Calculated properties

Q: What does VASP (PBEsol with hybrid band edges) give for GaN, doped with 10^15.7 cm⁻³ Mg, grown at 950 °C with anion share 1 and 10^0 bar of hydrogen, annealed at 850 °C (remark: hydrogen from H2 or its compound with the anion, whichever gives it the lower chemical potential)?
A: The acceptor level above the valence band maximum is 0.529 eV.